Computed values

Calculations on LaScO3 in P3m1, No. 156 with DFT-PBE yield a hole eff. mass (directional harmonic avg.) of 1.944 m_0.
Calculations on BaPbOS in R3m, No. 160 (uniaxial [0001] strain of +2%, laterally clamped) with RPBE (remark: doubtful) yield a hole eff. mass (directional harmonic avg.) of 0.795 m_0.
Calculations on HfSnO4 in P-3m1, No. 164 with DFT-r2SCAN yield a hole eff. mass (directional harmonic avg.) of 1.705 m_0.
Calculations on ZnSc2GeO6 in I4/m with r2SCAN+rVV10 yield a hole eff. mass (directional harmonic avg.) of 0.968 m_0.
With DFT-r2SCAN, we obtain for YInGa2N4 in I-4, No. 82 a hole eff. mass (directional harmonic avg.) of 1.299 m_0.
Calculations on Cs2SnBr3I3 in R3m, No. 160 with WC (remark: doubtful) yield a hole eff. mass (directional harmonic avg.) of 0.801 m_0.
With DFT-r2SCAN, we obtain for AgSbO2 in P4mm, No. 99 a hole eff. mass (directional harmonic avg.) of 0.701 m_0.
With optB88-vdW, we obtain for Sn2S3Se in P3m1 a hole eff. mass (directional harmonic avg.) of 0.599 m_0.
Calculations on AgGaCl4 in C2/m, No. 12 with DFT (LDA) (remark: doubtful) yield a hole eff. mass (directional harmonic avg.) of 1.440 m_0.
With DFT-PBE, we obtain for Na2La2O3Se in Imm2, No. 44 (remark: doubtful) a hole eff. mass (directional harmonic avg.) of 0.948 m_0.
Calculations on GeSc2Se2Te2 in I-4m2, No. 119 (-1.2% isotropic strain within the (001) plane) with DFT-r2SCAN yield a hole eff. mass (directional harmonic avg.) of 0.190 m_0, an E_strained − E_unstrained of 3.775 meV/atom and a half-trace of the in-plane stress tensor (compression negative) of -1.909 GPa.
With rev-vdW-DF2, we obtain for Ba2ZrTiO6 in P4/mmm, No. 123 (remark: doubtful) a hole eff. mass (directional harmonic avg.) of 1.184 m_0.